Simulation summary

Task: estimate the HSE03+SOC result for BaIn$_{2}$Ir(001) (#63) (slab thickness = 4.0 Å).
Answer: average DOS within approximately ±0.2 eV of the Fermi level 0.768 states/eV per atom

Task: estimate the SG4 result for a freestanding sheet of SeTeZr (#8) (1-layer).
Answer: average DOS within approximately ±0.2 eV of the Fermi level 0.220 states/eV per atom

Task: estimate the mBEEF result for Hf$_{2}$N$_{3}$Sc(11$\bar{2}$0) (#164) (slab thickness = 9.5 Å).
Answer: average DOS within approximately ±0.2 eV of the Fermi level 0.450 states/eV per atom

Q: What does PBEsol+SOC give for NdNiSb$_{2}$ (#129)?
A: The average DOS within approximately ±0.2 eV of the Fermi level is 2.151 states/eV per atom, the maximum spin magnetic moment on a single atom is 2.993 μB and the maximum magnitude of the site-projected orbital moment is 2.875 μB.

Task: estimate the PBEsol result for C$_{5}$Hf$_{4}$Nb(100) (#87) (slab thickness = 7.2 Å).
Answer: average DOS within approximately ±0.2 eV of the Fermi level 0.283 states/eV per atom

Task: estimate the HSEsol+SOC result for In$_{2}$Pt (#140).
Answer: average DOS within approximately ±0.2 eV of the Fermi level 0.337 states/eV per atom

Q: What does rVV10 give for a (100) film of PdZrSb2 (about 8 Å thick (on the ordered crystal's own axes))?
A: The average DOS within approximately ±0.2 eV of the Fermi level is 0.709 states/eV per atom.

Q: What does r2SCAN+SOC give for Bi$_{2}$LaY(11$\bar{2}$0) (#166) (slab thickness = 11.3 Å)?
A: The average DOS within approximately ±0.2 eV of the Fermi level is 0.380 states/eV per atom.

Q: What does HSE06 give for AgMnSe$_{2}$(10$\bar{1}$0) (#164) (slab thickness = 13.0 Å)?
A: The average DOS within approximately ±0.2 eV of the Fermi level is 0.199 states/eV per atom, the spin polarisation near the Fermi level is 99.84 % and the maximum spin magnetic moment on a single atom is 4.327 μB.

Q: What does vdW-DF3-opt2 give for NSnY$_{2}$ (#194)?
A: The average DOS within approximately ±0.2 eV of the Fermi level is 0.305 states/eV per atom.

Task: estimate the r2SCAN+rVV10 result for the (11-20) surface of TiPdGe (P-6m2) (8.5 Å film).
Answer: average DOS within approximately ±0.2 eV of the Fermi level 0.703 states/eV per atom

Q: What does r2SCAN give for Mg$_{3}$Pd$_{4}$Ta(110) (#123) (slab thickness = 4.1 Å) (remark: doubtful)?
A: The average DOS within approximately ±0.2 eV of the Fermi level is 0.661 states/eV per atom.

Task: estimate the TASK result for L12 zirconium trialuminide(111) (slab thickness = 7.1 Å).
Answer: average DOS within approximately ±0.2 eV of the Fermi level 0.372 states/eV per atom

Task: estimate the r2SCAN result for Nb$_{4}$Ti(100) (#12) (slab thickness = 13.4 Å).
Answer: average DOS within approximately ±0.2 eV of the Fermi level 1.271 states/eV per atom

Q: What does HSE06 give for AgRuTi$_{4}$(110) (#123) (slab thickness = 6.4 Å)?
A: The average DOS within approximately ±0.2 eV of the Fermi level is 0.659 states/eV per atom.

Task: estimate the HSE06 result for AuCo$_{3}$Sn$_{2}$(10$\bar{1}$0) (#164) (slab thickness = 3.7 Å) (remark: doubtful).
Answer: average DOS within approximately ±0.2 eV of the Fermi level 0.342 states/eV per atom

Task: estimate the GAM result for AlFe$_{2}$Pd$_{8}$(100) (#12) (slab thickness = 13.2 Å).
Answer: average DOS within approximately ±0.2 eV of the Fermi level 0.690 states/eV per atom, spin polarisation near the Fermi level -58.62 % and maximum spin magnetic moment on a single atom 3.447 μB

Q: What does LDA give for RuPdGa2 (Fm-3m)?
A: The average DOS within approximately ±0.2 eV of the Fermi level is 0.423 states/eV per atom and the Fermi-surface average of v$_{F}$ is 4.994 10⁵ m/s.

Q: What does PBEsol give for CFe$_{2}$SiU(100) (#63) (slab thickness = 5.5 Å) (remark: doubtful)?
A: The average DOS within approximately ±0.2 eV of the Fermi level is 1.607 states/eV per atom, the spin polarisation near the Fermi level is 21.37 % and the maximum spin magnetic moment on a single atom is 1.652 μB.

Q: What does HSE06 give for a thin film exposing the (101) face of Ag$_{4}$RuY$_{5}$ (thickness ≈ 10 Å, indices referred to the ordered cell, Cu substituted for the outermost Ag)?
A: The average DOS within approximately ±0.2 eV of the Fermi level is 0.654 states/eV per atom.

Task: estimate the PBEsol result for a thin film exposing the (0001) face of Ti$_{3}$W$_{4}$ (slab thickness ca. 13 Å, Miller indices {111} in the underlying cubic lattice, Re substitution at the outermost W positions).
Answer: average DOS within approximately ±0.2 eV of the Fermi level 1.097 states/eV per atom

Task: estimate the r2SCAN result for the (010) surface of IrTe5 (C2/m) (4.1 Å film) (remark: doubtful).
Answer: average DOS within approximately ±0.2 eV of the Fermi level 0.315 states/eV per atom

Q: What does r2SCAN give for CrRh$_{4}$Ti$_{5}$(110) (#123) (slab thickness = 6.3 Å) (remark: doubtful)?
A: The average DOS within approximately ±0.2 eV of the Fermi level is 0.776 states/eV per atom.

Q: What does optB88-vdW give for Bi$_{2}$CaIn$_{2}$Sn(110) (#26) (slab thickness = 8.6 Å) (remark: doubtful)?
A: The average DOS within approximately ±0.2 eV of the Fermi level is 0.186 states/eV per atom.